Calculated properties

- amorphous InGaZnO4 with a low mass density of 5.24 g cm⁻³, O atom (bonded to 1 In and 2 Ga; 2.97 Å from the defect) at an O vacancy (charge 0; the missing O was bonded to 1 Ga and 2 Zn; nearest metals Ga at 1.6 Å, Zn at 1.7 Å, Zn at 2.1 Å, Zn at 2.9 Å and Ga at 3.0 Å): LAK on r²SCAN geometries (remark: such values missed their lab check; a learned potential made the glass; includes a lasting rearrangement of the glass) quadrupole coupling C_Q of ¹⁷O 5.40 MHz